DFT results

With r²SCAN+rVV10, we obtain for HgI4 in C222 a calculated band gap of 0.0 eV.
With hybrid DFT (HSE06), we obtain for NaAcS2 in R-3m an energy of formation of -2.0 eV/atom.
Calculations on ZnIn2S4 in P3m1 with r²SCAN+rVV10 with independent particles and HSE06's gap yield an electronic permittivity by independent particles of 6.70, a spread of the onset of absorption between polarisations of 0.54 eV, a limiting solar efficiency of a film 500 nm thick of 24.6 % and an absorption coefficient at 589 nm of 3.66 per μm. In experiments on ZnIn2S4 (phase not stated), the electronic permittivity is 6 (in the basal plane, 300 K, uniaxial (non-spinel) modification, infrared).
Calculations on CaZrMoH6 in F-43m with DFT (r2SCAN) yield a density of 4.58 g/cm³.
With G0W0 from r²SCAN, before the exciton, we obtain for Na2MgSnS4 in P2/m a calculated band gap by G0W0, before the exciton of 2.24 eV.
Calculations on NaBiO3 in Pnma with DFT (r2SCAN) yield a net moment of 0.0 μB/atom.
With PET-OMAD, Reuss's bound at 300 K (on a structure that the potential relaxed and DFT didn't), we obtain for WSiSb in C2/m a Reuss bulk modulus at 300 K by a learned potential of 131 GPa.
With DFT (r2SCAN), we obtain for TaH2 in Pnma a net moment of 0.0 μB/atom.
With DFT-PBE, we obtain for LiScPt in F-43m an energy of formation of -0.7 eV/atom.
Calculations on Ra2SrBr6 in P-62m with r²SCAN, of the electrons alone yield a birefringence of 0.032 and a refractive index of 1.865.
With hybrid DFT (HSE06), we obtain for NaCaBiSe3 in Cm a calculated least direct gap of 2.00 eV.
With DFT (r2SCAN), we obtain for AgCa2LaS4 in Cmmm a net moment of 0.0 μB/atom.